Computed values

DFT-PBEsol gives VTaNbC3 (I4mm) a density of states N(E) averaged over approximately E_F ± 0.2 eV of 0.416 states/eV per atom.
DFT-r2SCAN gives the CaMg2Zn9 (100) surface (C2/m) (8.5 Å film) a density of states N(E) averaged over approximately E_F ± 0.2 eV of 0.345 states/eV per atom.
HISS predicts that the (11-20) surface of Co5Cu (P-6m2) (6.2 Å film) (remark: doubtful: the run may have ended in a false, metastable or unconverged electronic or spin state) has a density of states N(E) averaged over approximately E_F ± 0.2 eV of 0.237 states/eV per atom, a degree of spin polarisation around E_F of -16.68 % and a maximum site-projected spin moment of 2.253 μ_B.
DFT-r2SCAN predicts that Ca2Pd2Cu (Fdd2) has a density of states N(E) averaged over approximately E_F ± 0.2 eV of 0.365 states/eV per atom.
DFT-HSE06 gives the TiPtSi2 (100) surface (Pmn21) (10.0 Å film) a density of states N(E) averaged over approximately E_F ± 0.2 eV of 0.328 states/eV per atom.
DFT-r2SCAN predicts that the ZrS (100) surface (P4/nmm) (12.5 Å film) has a density of states N(E) averaged over approximately E_F ± 0.2 eV of 0.485 states/eV per atom.
DFT-HSE06 gives a (001) thin film of BaMgAg (about 9 Å thick (on the ordered crystal's own axes), with Sr for the outermost Ba) (remark: doubtful) a density of states N(E) averaged over approximately E_F ± 0.2 eV of 0.540 states/eV per atom.
rMS-RPBEl predicts that Y2Cu2Ga (C2/c) has a density of states N(E) averaged over approximately E_F ± 0.2 eV of 0.658 states/eV per atom.
DFT (LDA) gives the PdAuSn (110) surface (I4mm) (10.0 Å film) a density of states N(E) averaged over approximately E_F ± 0.2 eV of 0.285 states/eV per atom.
TASK gives the TaCo2NiSi5 (11-20) surface (P3m1) (5.7 Å film) a density of states N(E) averaged over approximately E_F ± 0.2 eV of 0.464 states/eV per atom.
r²SCAN+SOC predicts that the (10-11) surface of Pd4Ag (R-3m) (7.1 Å film) has a density of states N(E) averaged over approximately E_F ± 0.2 eV of 1.642 states/eV per atom.
DFT-PBEsol gives Fe2ZrSi2 (I4/mmm) a density of states N(E) averaged over approximately E_F ± 0.2 eV of 0.762 states/eV per atom.
DFT (LDA) gives SrCu2In5 (C2/m) a density of states N(E) averaged over approximately E_F ± 0.2 eV of 0.317 states/eV per atom.
DFT-PBEsol predicts that the UAsS (100) surface (P4/nmm) (3.8 Å film) has a density of states N(E) averaged over approximately E_F ± 0.2 eV of 1.890 states/eV per atom, a degree of spin polarisation around E_F of 93.56 % and a maximum site-projected spin moment of 1.054 μ_B.
rMS-RPBEl predicts that a (100) thin film of TaVMo (about 8 Å thick (on the ordered crystal's own axes), with Ti for the outermost V) has a density of states N(E) averaged over approximately E_F ± 0.2 eV of 0.904 states/eV per atom.
vdW-DF-C09 gives FePd3Cu (Cmcm) a density of states N(E) averaged over approximately E_F ± 0.2 eV of 0.548 states/eV per atom, a degree of spin polarisation around E_F of -48.94 % and a maximum site-projected spin moment of 3.280 μ_B.
DFT-PBEsol gives the NbNiSi2 (100) surface (P4/nmm) (8.9 Å film) a density of states N(E) averaged over approximately E_F ± 0.2 eV of 0.849 states/eV per atom and a maximum site-projected spin moment of 0.000 μ_B.
HSEsol predicts that the Pt7Cu5 (010) surface (C2/m) (12.1 Å film) has a density of states N(E) averaged over approximately E_F ± 0.2 eV of 0.692 states/eV per atom.
r²SCAN+SOC predicts that the (110) surface of Sc5ZrRh4 (P4/mmm) (4.5 Å film) has a density of states N(E) averaged over approximately E_F ± 0.2 eV of 0.517 states/eV per atom.
TM gives Sn4Bi2P (R-3m) a density of states N(E) averaged over approximately E_F ± 0.2 eV of 0.456 states/eV per atom.
TASK gives the SrIr2Si2 (100) surface (I4/mmm) (16.4 Å film) a density of states N(E) averaged over approximately E_F ± 0.2 eV of 0.398 states/eV per atom.
DFT-r2SCAN predicts that the TaNb2Mo3 (010) surface (Cmmm) (6.9 Å film) has a density of states N(E) averaged over approximately E_F ± 0.2 eV of 0.942 states/eV per atom.
HSEsol gives a (010) thin film of Ir2Pt (about 12 Å thick, with Cu for the outermost Ir) a density of states N(E) averaged over approximately E_F ± 0.2 eV of 0.822 states/eV per atom.
BEEF-vdW gives the Zr3NbC2N2 (11-20) surface (R-3m) (4.8 Å film) a density of states N(E) averaged over approximately E_F ± 0.2 eV of 0.526 states/eV per atom.